Simulation summary

Within r2SCAN meta-GGA, H_O (one H on an O site) in amorphous In-Sn-Zn oxide with In:Sn:Zn = 3:1:2 (one H–Zn bond (1.65 Å) and one H–In bond (1.97 Å), first O neighbour of H at 2.33 Å, defect in the -1 charge state) (remark: a learned potential made the glass; this method's wavenumbers just missed their lab check) is found to have a highest harmonic wavenumber of H of 1602 cm⁻¹ and a H Bader charge of -0.47 e.
H_O (one H on an O site) in amorphous In-Ga-Zn oxide with In:Ga:Zn = 4:1:1 (charge +1, H coordinated by 2 In (1.80 Å, 2.03 Å), nearest-neighbour O of H at 2.66 Å) was studied in r2SCAN meta-GGA (remark: a learned potential made the glass; this method's wavenumbers just missed their lab check), where its highest harmonic wavenumber of H equals 1563 cm⁻¹ and its H Bader charge equals -0.42 e.
interstitial H in amorphous In-Ga oxide (In:Ga = 2:1) (charge -1, with H bonded to Ga at 1.57 Å, In at 2.07 Å, and 2.52 Å from the nearest O) was studied in r2SCAN meta-GGA (remark: a learned potential made the glass; this method's wavenumbers just missed their lab check), where its highest harmonic wavenumber of H equals 1956 cm⁻¹ and its H Bader charge equals -0.48 e.
Within r2SCAN meta-GGA, H_O (one H on an O site) in amorphous In-Ga-Zn oxide with In:Ga:Zn = 1:3:6 (one H–Ga bond (1.66 Å) and one H–Zn bond (1.82 Å), first O neighbour of H at 2.69 Å, defect in the +1 charge state) (remark: a learned potential made the glass; this method's wavenumbers just missed their lab check) is found to have a highest harmonic wavenumber of H of 1514 cm⁻¹ and a H Bader charge of -0.46 e.
H_O in a-InZnO (In:Zn = 5:1) (charge -1, H coordinated by 2 In (1.81 Å, 2.00 Å), nearest-neighbour O of H at 2.56 Å) was studied in r2SCAN meta-GGA (remark: a learned potential made the glass; this method's wavenumbers just missed their lab check), where its highest harmonic wavenumber of H equals 1602 cm⁻¹ and its H Bader charge equals -0.44 e.
H_O (one H on an O site) in amorphous In-Ga-Zn oxide with In:Ga:Zn = 5:1:6 (one H–Zn bond (1.60 Å) and one H–In bond (1.96 Å), first O neighbour of H at 2.53 Å, defect in the -1 charge state) was studied in r2SCAN meta-GGA (remark: a learned potential made the glass; this method's wavenumbers just missed their lab check), where its highest harmonic wavenumber of H equals 1740 cm⁻¹ and its H Bader charge equals -0.42 e.
interstitial H in amorphous In-W oxide (In:W = 5:1) (charge -1, with H bonded to W at 1.69 Å, In at 2.28 Å, and 2.06 Å from the nearest O) was studied in r2SCAN meta-GGA (remark: a learned potential made the glass; this method's wavenumbers just missed their lab check), where its highest harmonic wavenumber of H equals 2005 cm⁻¹ and its H Bader charge equals -0.30 e.
Within r2SCAN meta-GGA, a-In-Ga-Zn-O (In:Ga:Zn = 4:2:3) containing an H_i defect (one H–Zn bond (1.69 Å) and one H–In bond (1.95 Å), first O neighbour of H at 2.53 Å, defect in the -1 charge state) (remark: a learned potential made the glass; this method's wavenumbers just missed their lab check) is found to have a highest harmonic wavenumber of H of 1523 cm⁻¹ and a H Bader charge of -0.46 e.
interstitial H in amorphous Ga-Zn oxide (Ga:Zn = 5:1) (charge -1, with H bonded to Ga at 1.55 Å, Ga at 2.05 Å, and 2.40 Å from the nearest O) was studied in r2SCAN meta-GGA (remark: a learned potential made the glass; this method's wavenumbers just missed their lab check), where its highest harmonic wavenumber of H equals 1971 cm⁻¹ and its H Bader charge equals -0.42 e.
an O vacancy holding one H in amorphous In-Ga-Zn oxide (In:Ga:Zn = 2:1:2) (charge -1, with H bonded to In at 1.74 Å, and 2.67 Å from the nearest O) was studied in r2SCAN meta-GGA (remark: a learned potential made the glass; this method's wavenumbers just missed their lab check), where its highest harmonic wavenumber of H equals 1743 cm⁻¹ and its H Bader charge equals -0.43 e.
Within r2SCAN meta-GGA, H_O in a-InGaO (In:Ga = 1:2) (total charge -1, r(Ga–H) = 1.56 Å, r(H···O) = 2.56 Å to the nearest O) (remark: a learned potential made the glass; this method's wavenumbers just missed their lab check) is found to have a highest harmonic wavenumber of H of 1922 cm⁻¹ and a H Bader charge of -0.42 e.
H_O in a-InZnO (In:Zn = 1:1) (q = -1, d(H–Zn) = 1.58 Å, d(H–In) = 2.15, 2.42 Å, nearest H···O = 2.51 Å) was studied in r2SCAN meta-GGA (remark: a learned potential made the glass; this method's wavenumbers just missed their lab check), where its highest harmonic wavenumber of H equals 1631 cm⁻¹ and its H Bader charge equals -0.46 e.
Within r2SCAN meta-GGA, H_O (one H on an O site) in amorphous In-Ga-Zn oxide with In:Ga:Zn = 2:1:3 (one H–Zn bond (1.74 Å) and one H–In bond (1.79 Å), first O neighbour of H at 2.54 Å, defect in the +1 charge state) (remark: a learned potential made the glass; this method's wavenumbers just missed their lab check) is found to have a highest harmonic wavenumber of H of 1673 cm⁻¹ and a H Bader charge of -0.42 e.
Within r2SCAN meta-GGA, H_O (one H on an O site) in amorphous In-Ga-Zn oxide with In:Ga:Zn = 5:1:3 (defect charge +1, three In–H bonds of 1.89, 1.93 and 2.31 Å, nearest O at 2.53 Å from H) (remark: a learned potential made the glass; this method's wavenumbers just missed their lab check) is found to have a highest harmonic wavenumber of H of 1384 cm⁻¹ and a H Bader charge of -0.45 e.
Within r2SCAN meta-GGA, hydrogen-occupied oxygen vacancy (one H) in amorphous InGaZnO4 (defect charge -1, three Zn–H bonds of 1.78, 1.80 and 2.01 Å, nearest O at 2.47 Å from H) (remark: a learned potential made the glass; this method's wavenumbers just missed their lab check) is found to have a highest harmonic wavenumber of H of 1295 cm⁻¹ and a H Bader charge of -0.50 e.
H_O (one H on an O site) in amorphous In-Ga-Zn oxide with In:Ga:Zn = 2:3:1 (total charge -1, r(Ga–H) = 1.53 Å, r(H···O) = 2.26 Å to the nearest O) was studied in r2SCAN meta-GGA (remark: a learned potential made the glass; this method's wavenumbers just missed their lab check), where its highest harmonic wavenumber of H equals 2076 cm⁻¹ and its H Bader charge equals -0.41 e.
Within r2SCAN meta-GGA, interstitial H in non-crystalline In2O3 (charge -1, H coordinated by 2 In (1.81 Å, 2.02 Å), nearest-neighbour O of H at 2.37 Å) (remark: a learned potential made the glass; this method's wavenumbers just missed their lab check) is found to have a highest harmonic wavenumber of H of 1489 cm⁻¹ and a H Bader charge of -0.40 e.
Within r2SCAN meta-GGA, H_O (one H on an O site) in amorphous In-Ga-Zn oxide with In:Ga:Zn = 1:2:1 (one H–Ga bond (1.74 Å) and one H–In bond (1.90 Å), first O neighbour of H at 2.46 Å, defect in the +1 charge state) (remark: a learned potential made the glass; this method's wavenumbers just missed their lab check) is found to have a highest harmonic wavenumber of H of 1523 cm⁻¹ and a H Bader charge of -0.44 e.
Within r2SCAN meta-GGA, interstitial H in amorphous In-Ga-Zn oxide (In:Ga:Zn = 1:1:2) (charge -1, with H bonded to Zn at 1.54 Å, In at 1.97 Å, and 2.53 Å from the nearest O) (remark: a learned potential made the glass; this method's wavenumbers just missed their lab check) is found to have a highest harmonic wavenumber of H of 1998 cm⁻¹ and a H Bader charge of -0.41 e.
Within r2SCAN meta-GGA, hydrogen-occupied oxygen vacancy (one H) in amorphous Ga2O3 (total charge -1, r(Ga–H) = 1.56 Å, r(H···O) = 2.52 Å to the nearest O) (remark: a learned potential made the glass; this method's wavenumbers just missed their lab check) is found to have a highest harmonic wavenumber of H of 1893 cm⁻¹ and a H Bader charge of -0.41 e.
H_O in a-GaZnO (Ga:Zn = 2:1) (one H–Ga bond (1.57 Å) and one H–Zn bond (2.01 Å), first O neighbour of H at 2.57 Å, defect in the -1 charge state) was studied in r2SCAN meta-GGA (remark: a learned potential made the glass; this method's wavenumbers just missed their lab check), where its highest harmonic wavenumber of H equals 1885 cm⁻¹ and its H Bader charge equals -0.43 e.
Within r2SCAN meta-GGA, an O vacancy holding one H in amorphous In-Ga oxide (In:Ga = 1:1) (charge -1, with H bonded to Ga at 1.70 Å, In at 2.01 Å, and 2.40 Å from the nearest O) (remark: a learned potential made the glass; this method's wavenumbers just missed their lab check) is found to have a highest harmonic wavenumber of H of 1533 cm⁻¹ and a H Bader charge of -0.50 e.
Within r2SCAN meta-GGA, a-In-Ga-Zn-O (In:Ga:Zn = 3:1:1) containing an H_i defect (charge -1, H coordinated by 2 In (1.87 Å, 1.91 Å), nearest-neighbour O of H at 2.41 Å) (remark: a learned potential made the glass; this method's wavenumbers just missed their lab check) is found to have a highest harmonic wavenumber of H of 1436 cm⁻¹ and a H Bader charge of -0.44 e.
H_O (one H on an O site) in amorphous In-Ga-Zn oxide with In:Ga:Zn = 10:1:1 (charge -1, H coordinated by 2 In (1.97 Å, 2.01 Å), nearest-neighbour O of H at 2.77 Å) was studied in r2SCAN meta-GGA (remark: a learned potential made the glass; this method's wavenumbers just missed their lab check), where its highest harmonic wavenumber of H equals 1176 cm⁻¹ and its H Bader charge equals -0.50 e.
Within r2SCAN meta-GGA, interstitial H in amorphous Ga-Zn oxide (Ga:Zn = 1:5) (charge -1, with H bonded to Zn at 1.65 Å, Zn at 1.80 Å, and 2.51 Å from the nearest O) (remark: a learned potential made the glass; this method's wavenumbers just missed their lab check) is found to have a highest harmonic wavenumber of H of 1511 cm⁻¹ and a H Bader charge of -0.41 e.
a-In-Ga-Zn-O (In:Ga:Zn = 3:1:2) containing an H_i defect (charge -1, with H bonded to Ga at 1.68 Å, In at 1.90 Å, Zn at 2.16 Å, and 2.41 Å from the nearest O) was studied in r2SCAN meta-GGA (remark: a learned potential made the glass; this method's wavenumbers just missed their lab check), where its highest harmonic wavenumber of H equals 1788 cm⁻¹ and its H Bader charge equals -0.49 e.
H_O in a-InZnO (In:Zn = 1:2) (one H–Zn bond (1.74 Å) and one H–In bond (1.95 Å), first O neighbour of H at 2.56 Å, defect in the +1 charge state) was studied in r2SCAN meta-GGA (remark: a learned potential made the glass; this method's wavenumbers just missed their lab check), where its highest harmonic wavenumber of H equals 1390 cm⁻¹ and its H Bader charge equals -0.48 e.
interstitial H in amorphous In-Zn oxide (In:Zn = 1:3) (charge -1, with H bonded to Zn at 1.61 Å, Zn at 1.86 Å, and 2.61 Å from the nearest O) was studied in r2SCAN meta-GGA (remark: a learned potential made the glass; this method's wavenumbers just missed their lab check), where its highest harmonic wavenumber of H equals 1571 cm⁻¹ and its H Bader charge equals -0.43 e.
Within r2SCAN meta-GGA, H interstitial in amorphous In-Zn-O (In:Zn = 2:1) (one H–In bond (1.76 Å) and one H–Zn bond (2.10 Å), first O neighbour of H at 2.53 Å, defect in the -1 charge state) (remark: a learned potential made the glass; this method's wavenumbers just missed their lab check) is found to have a highest harmonic wavenumber of H of 1694 cm⁻¹ and a H Bader charge of -0.41 e.
Within r2SCAN meta-GGA, an O vacancy holding one H in amorphous In-Ga-Zn oxide (In:Ga:Zn = 3:2:1) (charge -1, with H bonded to Ga at 1.62 Å, In at 2.19 Å, and 2.51 Å from the nearest O) (remark: a learned potential made the glass; this method's wavenumbers just missed their lab check) is found to have a highest harmonic wavenumber of H of 1636 cm⁻¹ and a H Bader charge of -0.46 e.
a-In-Ga-Zn-O (In:Ga:Zn = 1:3:2) containing an H_i defect (one H–Ga bond (1.64 Å) and one H–Zn bond (1.76 Å), first O neighbour of H at 2.50 Å, defect in the -1 charge state) was studied in r2SCAN meta-GGA (remark: a learned potential made the glass; this method's wavenumbers just missed their lab check), where its highest harmonic wavenumber of H equals 1718 cm⁻¹ and its H Bader charge equals -0.44 e.
Within r2SCAN meta-GGA, an O vacancy holding one H in amorphous In-Ga oxide (In:Ga = 1:5) (charge +1, with H bonded to Ga at 1.56 Å, In at 2.29 Å, and 2.69 Å from the nearest O) (remark: a learned potential made the glass; this method's wavenumbers just missed their lab check) is found to have a highest harmonic wavenumber of H of 1908 cm⁻¹ and a H Bader charge of -0.40 e.